{"compound": "adsorbate-free Rh (111) facet", "system": "Cl atom (bonded to Si) of intact adsorbed SiMeCl3, coverage 1.01 per nm²", "method": "r2SCAN ΔSCF on r2SCAN+rVV10 geometries", "remark": "not checked against measurements; at best metastable, as a reacted form is lower", "initial-state part of the Cl 2p3/2 shift (relative to Cl bonded to Si in gaseous SiMeCl3, after adding the adsorbate-free surface's work function) [eV]": 1.12}